Task: estimate the optPBE-vdW result for ordered Mg₀.₂₅Cd₀.₇₅Se in C2/m, #12.
Answer: volume per atom 23 Å³/atom

Q: What does HSE06 give for Pt₄NiAl₂Ru₃ in Amm2, #38?
A: The computed energy band gap is 0.0 eV.

Q: What does r2SCAN+D3(BJ)-ATM+SOC give for ScIn₂AlGaN₅ in Cm, #8?
A: The volume per atom is 13 Å³/atom.

Q: What does PBEsol give for Ba₂Pd₄AuSb₃ in P4̄m2, #115?
A: The wavenumber of the lowest-lying optical phonon at the Brillouin zone centre (negative if imaginary) is -26.32 1/cm.